{"compound": "As2CaZn2", "space_group": "P-3m1, trigonal", "system": "temperature: 600, carriers: electrons, doping: 19", "method": "r2SCAN meta-GGA", "mobility of electrons at 600 K by AMSET along the second-best axis [cm²/(V s)]": 146, "share of polar phonons in the pure crystal's scattering of electrons at 600 K [%]": 90, "rate at which polar phonons scatter electrons in the pure crystal at 600 K [per ps]": 79.0, "mobility with 10¹⁹ electrons per cm³ at 600 K by AMSET [cm²/(V s)]": 83, "conductivity with 10¹⁹ electrons per cm³ at 600 K by AMSET [S/cm]": 133, "peak power factor with electrons at 600 K by AMSET along the best axis [μW/(cm K²)]": 32.7}
{"compound": "HfTe3Tl2", "space_group": "P2_1/m, monoclinic", "system": "temperature: 600, carriers: electrons, doping: 19", "method": "r2SCAN meta-GGA", "mobility of electrons at 600 K by AMSET along the second-best axis [cm²/(V s)]": 3, "share of polar phonons in the pure crystal's scattering of electrons at 600 K [%]": 97, "rate at which polar phonons scatter electrons in the pure crystal at 600 K [per ps]": 244.2, "mobility with 10¹⁹ electrons per cm³ at 600 K by AMSET [cm²/(V s)]": 9, "conductivity with 10¹⁹ electrons per cm³ at 600 K by AMSET [S/cm]": 81, "peak power factor with electrons at 600 K by AMSET along the best axis [μW/(cm K²)]": 19.2}
{"compound": "Ce3Pt3Sb4", "space_group": "I-43d, cubic", "system": "temperature: 600, carriers: electrons, doping: 19", "method": "r2SCAN meta-GGA", "mobility of electrons at 600 K by AMSET along the second-best axis [cm²/(V s)]": 0.0, "share of polar phonons in the pure crystal's scattering of electrons at 600 K [%]": 74, "rate at which polar phonons scatter electrons in the pure crystal at 600 K [per ps]": 44.6, "mobility with 10¹⁹ electrons per cm³ at 600 K by AMSET [cm²/(V s)]": 0.0, "conductivity with 10¹⁹ electrons per cm³ at 600 K by AMSET [S/cm]": 272, "electrons' deformation potential [eV]": 1.4}
{"compound": "Cu2GeMgTe4", "space_group": "I-42m, tetragonal", "system": "temperature: 600, carriers: electrons, doping: 19", "method": "r2SCAN meta-GGA", "mobility of electrons at 600 K by AMSET along the second-best axis [cm²/(V s)]": 142, "share of polar phonons in the pure crystal's scattering of electrons at 600 K [%]": 76, "rate at which polar phonons scatter electrons in the pure crystal at 600 K [per ps]": 24.1, "mobility with 10¹⁹ electrons per cm³ at 600 K by AMSET [cm²/(V s)]": 87, "conductivity with 10¹⁹ electrons per cm³ at 600 K by AMSET [S/cm]": 172, "electrons' deformation potential [eV]": 3.3}
{"compound": "Cu2O2Sr", "space_group": "I4_1/amd, tetragonal", "system": "temperature: 600, carriers: electrons, doping: 19", "method": "r2SCAN+U", "mobility of electrons at 600 K by AMSET along the second-best axis [cm²/(V s)]": 2, "share of polar phonons in the pure crystal's scattering of electrons at 600 K [%]": 98, "rate at which polar phonons scatter electrons in the pure crystal at 600 K [per ps]": 433.4, "mobility with 10¹⁹ electrons per cm³ at 600 K by AMSET [cm²/(V s)]": 4, "conductivity with 10¹⁹ electrons per cm³ at 600 K by AMSET [S/cm]": 6, "peak power factor with electrons at 600 K by AMSET along the best axis [μW/(cm K²)]": 5.7}